Simulation summary

Formula & System & Functional & Remark & Electron affinity averaged over both surfaces [eV] & Calculated band gap (counting any surface states) [eV] \\
\hline
a free-standing (100) film of 6 cation layers cut from brookite (Pbca) TiO2 & indexed on a 9.2 × 5.4 × 5.1 Å cell, with 1 × (O replaced by 2 Cl) on each face per 28 Å² cell & one-shot HSE06 on r2SCAN+rVV10 orbitals and geometries & not checked against measurements; one-shot gaps come out too wide in this compound; the k-mesh can miss a band edge & 4.99 & 3.6 \\